Calculations on Ag3SbBr2F6 in C2/m with r2SCAN yield a shortest Sb–F distance of 1.90 Å and a shortest Ag–Br distance of 2.58 Å.

Calculations on Y8SiBi3Te4 in R-3m, No. 166 with r2SCAN+rVV10 yield a shortest Y–Si distance of 2.90 Å, a shortest Y–Bi distance of 3.07 Å and a shortest Y–Te distance of 3.10 Å.

With r2SCAN, we obtain for TlLu2F7 in Cmmm, No. 65 a shortest Lu–F distance of 2.14 Å and a shortest Tl–F distance of 2.98 Å.

Calculations on YZr3Zn8 in P3m1, No. 156 with r2SCAN yield a first-neighbor distance r(Zn–Zn) of 2.58 Å, a shortest Zr–Zn distance of 2.98 Å and a shortest Y–Zn distance of 3.09 Å.

Calculations on Ba(BF4)F in Amm2, No. 38 with r2SCAN yield a shortest B–F distance of 1.39 Å and a shortest Ba–F distance of 2.60 Å.

With r2SCAN, we obtain for La2NiRuB2N2 in P-4m2, No. 115 a shortest B–N distance of 1.48 Å, a shortest Ni–B distance of 2.18 Å, a shortest Ru–B distance of 2.18 Å and a shortest La–N distance of 2.54 Å.

Calculations on RuPd2Pt in P4mm with r2SCAN yield a shortest Ru–Pt distance of 2.68 Å, a shortest Ru–Pd distance of 2.69 Å and a first-neighbor distance r(Pd–Pd) of 2.74 Å.

With r2SCAN+U, we obtain for K2SrPuO4 in P2/m, No. 10 a shortest Pu–O distance of 2.18 Å, a shortest Sr–O distance of 2.50 Å and a shortest K–O distance of 2.73 Å.

Calculations on SrMg4Zn in Pmma, No. 51 with r2SCAN yield a shortest Mg–Zn distance of 2.69 Å and a shortest Sr–Zn distance of 3.21 Å.

With r2SCAN, we obtain for Sr2ZnMoO6 in P21/c a shortest Mo–O distance of 1.92 Å, a shortest Zn–O distance of 2.08 Å and a shortest Sr–O distance of 2.53 Å.

With r2SCAN, we obtain for ScV5Ru6 in Cmmm, No. 65 a shortest V–Ru distance of 2.55 Å and a shortest Sc–Ru distance of 2.67 Å.

With r2SCAN, we obtain for Zr2TiNi2Pd2As4 in Pm a shortest Ni–As distance of 2.34 Å, a shortest Pd–As distance of 2.49 Å, a shortest Zr–As distance of 2.60 Å and a shortest Ti–As distance of 2.65 Å.

Calculations on FrH2Cl in Pmmn with r2SCAN+rVV10 yield a first-neighbor distance r(H–H) of 0.75 Å, a shortest H–Cl distance of 2.85 Å and a shortest Fr–H distance of 3.17 Å.

Calculations on Pa(HPO3)2 in P-3m1, No. 164 with r2SCAN+rVV10 yield a shortest H–P distance of 1.40 Å, a shortest P–O distance of 1.53 Å and a shortest Pa–O distance of 2.26 Å.

With r2SCAN, we obtain for Ca4Mn3RuSi4 in P-4m2, No. 115 a shortest Mn–Si distance of 2.45 Å, a shortest Ru–Si distance of 2.45 Å, a shortest Ca–Si distance of 3.07 Å and a shortest Ca–Mn distance of 3.08 Å.

With r2SCAN, we obtain for TaCo4Al5 in P4/mmm, No. 123 a shortest Co–Al distance of 2.44 Å and a first-neighbor distance r(Ta–Ta) of 2.84 Å.

With r2SCAN+rVV10, we obtain for Sr2ErPaBi4 in P2/m, No. 10 a shortest Pa–Bi distance of 3.10 Å, a shortest Er–Bi distance of 3.14 Å and a shortest Sr–Bi distance of 3.36 Å.

With r2SCAN, we obtain for SrLa3Al8 in R3m, No. 160 a first-neighbor distance r(Al–Al) of 2.86 Å, a shortest La–Al distance of 3.36 Å and a shortest Sr–Al distance of 3.38 Å.

With r2SCAN+rVV10, we obtain for C4H2O4 in P21/m, No. 11 a shortest H–O distance of 1.05 Å and a shortest C–O distance of 1.23 Å.

Calculations on TaPd3Au in C2/m with r2SCAN yield a shortest Ta–Pd distance of 2.67 Å and a shortest Pd–Au distance of 2.73 Å.

With r2SCAN, we obtain for Pd8Zn in I4/mmm, No. 139 a first-neighbor distance r(Pd–Pd) of 2.72 Å and a shortest Pd–Zn distance of 2.72 Å.

Calculations on Y2Ag3BiSe6 in C2/m, No. 12 with r2SCAN yield a shortest Ag–Se distance of 2.85 Å, a shortest Y–Se distance of 2.88 Å and a shortest Bi–Se distance of 2.93 Å.

Calculations on PbAl2Ti2O8 in P-3, No. 147 with r2SCAN yield a shortest Al–O distance of 1.74 Å, a shortest Ti–O distance of 1.75 Å and a shortest Pb–O distance of 2.61 Å.

Calculations on hexagonal cuprous ferrite with r2SCAN+U yield a shortest Cu–O distance of 1.83 Å and a shortest Fe–O distance of 2.03 Å.